{"compound": "an extra Sb atom in amorphous AlN", "system": "charge +3, mean over cells' lowest sites", "method": "r2SCAN", "remark": "a learned potential made the glass", "Bader charge of Sb [e]": 1.39, "net spin moment [μB]": 0.0}